formula & case & functional & remark & mixing enthalpy ΔH_mix with respect to CrBr3 and VBr3 in the same 2D structure [meV atom⁻¹] \\
\hline
VCrBr6 & atomically thin sheet & DFT (PBEsol) & doubtful: it includes the strain energy of another functional's geometry & 10.54 \\